DFT results

The (101) facet of orthorhombic LaMg4Ni (#51) (non-spin-polarized) was studied in r2SCAN, where its work function equals 3.19 eV.
Within r²SCAN+rVV10, the (012) facet of orthorhombic W2Si (#70) is found to have a work function of 4.60 eV.
Within r2SCAN, the (100) facet of orthorhombic Cr5Si (#65) is found to have a work function of 4.83 eV.
Within r2SCAN, the (10-10) facet of hexagonal Zr2TlN (#194) is found to have a work function of 3.63 eV.
The (0001) facet of hexagonal ScVB4 (#191) was studied in r2SCAN, where its work function equals 3.45 eV.
The (310) surface of Ti3P (P42/n) was studied in r2SCAN, where its work function equals 3.36 eV.
The (010) facet of orthorhombic Y2Pt (#62) was studied in r2SCAN, where its work function equals 3.14 eV.
The (113) facet of tetragonal LaSnO (#129) was studied in r²SCAN+rVV10, where its work function equals 2.89 eV.
Within r2SCAN, the (100) facet of monoclinic CaCu4P2 (#14) is found to have a work function of 3.81 eV.
The (211) surface of ScRhSi2 (Pnma) was studied in r2SCAN, where its work function equals 4.24 eV.
The (112) facet of orthorhombic HfNb2Mo (#71) was studied in r2SCAN, where its work function equals 4.48 eV.
Within r2SCAN, the (201) facet of orthorhombic ScZr3N4 (#65) is found to have a work function of 2.02 eV.